First-principles data

Compound	Space group	Case	Functional	Remark	Result
K2LiGdH6	Fm-3m	(331) surface	DFT-r2SCAN	perhaps lowered by a distortion	specific surface energy 0.35 J/m²
CuHgZn14	P-6m2	-	r²SCAN+rVV10	-	net spin moment 0.00 μB/atom
Cs6TaO4	C2221	-	r²SCAN+rVV10	the magnetic order is undecided	highest magnetic moment on any atom 0.02 μ_B; saturation magnetisation μ_0M_s 0.01 T; magnitude of the spin polarization at the Fermi level 12 %
SrSnSe₂	R3̄m	(0001) surface plane	r²SCAN+rVV10	may be polar	specific surface energy 1.67 J/m²
TlMg₁₃Te₇Se₇	R3	(022̄1) surface plane	DFT-r2SCAN	may be polar	specific surface energy 0.48 J/m²
V₅Ni₂Ru	Pmm2	-	DFT-r2SCAN	-	shear modulus 90 GPa; elastic modulus (E) 237 GPa
Bi₄Sb₃Br₂₁	R3̄	-	r²SCAN+rVV10	-	calculated density 4.93 g/cc; decomposition energy (negative if stable) 11 meV per atom; atomisation energy per atom 2.52 eV/atom
MgCd₄O₅	I4̄	-	DFT-HSE06	-	cell volume per atom 15.3 A^3/atom